We ran PET-MAD-S 1.6 (machine-learned potential) on monoclinic ZrTa6C7 in #12 (+3% biaxial strain parallel to (001), zero out-of-plane strain) and found that its energy relative to the unstrained cell is 36.18 meV/atom and its mean in-plane stress, positive in tension is 16.08 GPa.
When monoclinic Ga2AlB2As5 in #8 (+0.5% (010) biaxial strain) is calculated with DFT-PBEsol, the energy relative to the unstrained cell is 0.573 meV/atom and the mean in-plane stress, positive in tension is 1.076 GPa.